At the DFT-PBE level, Ti<sub>2</sub>Nb<sub>2</sub>Co<sub>5</sub>Ni in P4/mmm, tetragonal shows a density of states N(E) averaged over approximately E<sub>F</sub> ± 0.2 eV of 1.078 states/eV per atom, a spin polarisation in the vicinity of the Fermi level of 13.76 % and a highest spin moment of any atom of 1.141 Bohr magnetons.
At the DFT-PBE level, PdPtSe2 in P-3m1 shows a compression modulus of 114 GPa.
At the DFT-PBE level, InN shows a cell parameter a of 3.583 Å, a c-axis length of 5.790 Å, a volumetric mass density of 6.647 g/cm3, a mean distance to the closest neighbouring atom of 2.184 Å, a shortest In–neighbor distance in the first coordination shell of 2.184 Å and a largest In–ligand distance in the first coordination shell of 2.194 Å. When it is measured, a = 3.545, c = 5.703 Å (wurtzite) and the density is 6.88 g/cm³ (wurtzite, 300 K).
At the DFT-PBEsol level, PtAl<sub>2</sub> in P4/mmm, tetragonal shows a density of states N(E) averaged over approximately E<sub>F</sub> ± 0.2 eV of 0.417 states/eV per atom and a Fermi-surface average of v<sub>F</sub> of 7.993 10⁵ m/s.